Calculated properties

Within r²SCAN+rVV10, a rearranged form of fluorinated hexagonal La₂O₃(0001), with F, after replacing 2.5 O per nm² by 2 F each (1.20 nm^2 surface supercell) (remark: a rebuilt layer, which a real surface needn't reach; from a provisional projection) is found to have an average F-La ICOHP for added F bonded to 3 La (at least one of them more than 0.6 Å above the F) of -2.52 eV and a mean ICOBI per F–La bond for added F coordinated to 3 La and lying more than 0.6 Å below at least one of them of 0.28.